When a film of P6_3/mmc Zr(10-11) on P4/mmm TiAlN2(001) [rock salt (100)] is calculated with r²SCAN+rVV10, the work of separation is 3.19 J/m², the shortest distance across is 2.38 Å and the contact potential is 2.17 eV. We ran r²SCAN+rVV10 with HSE06 band edges on Cmcm SrSn(111) on an I-42m NiSi3P4(100) substrate, coincidence cell 2 (remark: this method failed a lab check: a barrier's change between two metals on one substrate) and found that its electron barrier is 0.581 eV and its hole barrier is 0.331 eV. We ran r²SCAN+rVV10 with HSE06 band edges on an I4_1/amd TiO2(112)/F-43m GaAs(110) heterostructure and found that its valence offset (film less substrate) is -3.42 eV and its conduction offset (film less substrate) is -1.13 eV. When a film of I-42d CdSnAs2(100) on Cmce Ba2PdF6(100) is calculated with r²SCAN+rVV10, the work of separation is 0.410 J/m², the shortest distance across is 2.16 Å and the interface dipole is -0.756 eV.